r²SCAN (our DFT code, unrelaxed, k points: 2) predicts that B substituting for Si in plane 3 (site 2, 4 Si neighbors) at the a-Ti0.50Si0.50/Si interface, sample 16 has a segregation energy E_seg from the bulk of -0.38 eV and an n-SBH change of 0.366 eV.

LDA (CP2K, on a learned potential's structure) predicts that a (11-23) grain boundary in Ru with its roomy atom taken out has an area-specific resistance of 0.753 fΩ m².

HSE06 (our DFT code, unrelaxed) predicts that the P-for-Si substitution in layer 5 of wide a-Ti0.50(Si,Ge)0.50/Si0.5Ge0.5 interface sample 3 (site 3, NN: 1 Ge + 3 Si) has a segregation energy E_seg from the bulk of -0.77 eV and an n-SBH change of -0.505 eV.

r²SCAN predicts that a Σ9(221) grain boundary in Mo, second form, with S in hole 1 has a segregation energy per point defect of -2.97 eV, a grain boundary energy (GBE) of 0.72 J m-2, a volume expansion per unit boundary area of 0.598 Å and an area-specific resistance of 1.085 fΩ m².

r²SCAN (CP2K, on a learned potential's structure, mesh ang: 30, transmission mesh ang: 130) predicts that a Σ7(123) Mo GB whose interstitial site 1 is occupied by C has an area-specific resistance of 0.846 fΩ m².

kinetic Monte Carlo on r²SCAN (our DFT code, runs: 64) predicts that chemisorbed oxygen on Mo(110) dosed at 300 K with 56 L of O2 has a θO of 0.65 ML.

CCSD(T) at the basis limit gives the σ-bond insertion of SiCl2 into ClH2Si–Cl an entrance-channel well depth of 12.39 kJ/mol, an insertion barrier height of 43.47 kJ/mol and an energy of reaction of -136.18 kJ/mol.

r²SCAN (our DFT code, on a learned potential's structure, mesh ang: 32) predicts that a Σ5(310) grain boundary in Ir with S in hole 1 has a segregation energy per point defect of -1.99 eV and a grain boundary energy (GBE) of 0.39 J m-2.